| crystal | symmetry | system | theory | remark | result | experimental value |
|---|---|---|---|---|---|---|
| Fe5SiB2 | No. 140 | - | r2SCAN | - | formation energy from the elements -0.27 eV atom⁻¹ | - |
| Cs3NaAu2Bi2 | No. 12 | - | HSEsol | - | formation energy from the elements -0.45 eV atom⁻¹ | - |
| CuCoInO4 | No. 74 | - | r2SCAN+U | - | formation energy from the elements -1.26 eV atom⁻¹ | - |
| YScO2(O2) | No. 8 | - | r2SCAN | - | mean atomic volume 11.7 Å³ per atom | - |
| LaHfO2(AsO4) | No. 60 | - | r2SCAN+rVV10 | - | ρ 7.05 g/cc; energy relative to the most stable decomposition products 48 meV/atom; energy of cohesion 6.47 eV atom⁻¹ | - |
| WNF | No. 189 | - | r2SCAN | - | mean atomic volume 13.3 Å³ per atom | - |
| CuMg3SbF5 | No. 4 | - | r2SCAN+rVV10 | - | ρ 4.42 g/cc; energy relative to the most stable decomposition products 62 meV/atom; energy of cohesion 4.57 eV atom⁻¹; electronic DOS g(EF) 0.06 per eV per atom | - |
| SrSi2 | No. 62 | - | r2SCAN | - | ρ 3.08 g/cc; energy relative to the most stable decomposition products 33 meV/atom; energy of cohesion 4.10 eV atom⁻¹ | SrSi2 (phase not stated): density = 3.35 g/cm³ (cubic) |
| LaCu5Si | Pnma | - | r2SCAN | - | ρ 7.75 g/cc; energy relative to the most stable decomposition products 68 meV/atom; energy of cohesion 4.24 eV atom⁻¹; electronic DOS g(EF) 0.24 per eV per atom | - |
| Mg3Sc2Si3O12 | No. 230 | - | HSE06 | - | calculated band gap 6.48 eV | - |
| Co3NiSn2 | No. 123 | - | r2SCAN | - | maximum on-site magnetic moment 1.62 Bohr magnetons; spontaneous magnetization 0.64 T; modulus of the electron spin polarization P(EF) 20 %; energy by which FM order is favored over the best competing order 14 meV per magnetic atom | - |
| LiSiPS | No. 29 | - | r2SCAN | - | formation energy from the elements -0.83 eV atom⁻¹ | - |
| Fe3GaO6 | No. 33 | - | r2SCAN+U, by a search for non-collinear orders | - | net magnetic moment (non-collinear calculation) 1.50 μB per formula unit | - |
| η-Nb3Fe3N | No. 227 | double counting: fixed, bands: pbesol, kelvin: 600 | PBEsol+DMFT at 600 K with a fixed double counting, paramagnetic | - | DMFT gap in the paramagnetic phase 0.0 eV; DMFT mass enhancement 1/Z 1.80; DMFT electronic specific heat coefficient per formula unit 28.2 mJ/(mol K²); largest long-lived local moment along one axis in paramagnetic DMFT 1.03 Bohr magnetons; max. local √⟨m_z²⟩ (DMFT) 2.10 Bohr magnetons | - |
| (210) FrK2As surface | No. 225 | - | PBEsol | perhaps lowered by a distortion | surface energy per unit area 0.19 J/m² | - |
| TiN2O6 | No. 2 | - | r2SCAN+U+rVV10 | - | ρ 2.34 g/cc; energy relative to the most stable decomposition products 39 meV/atom | - |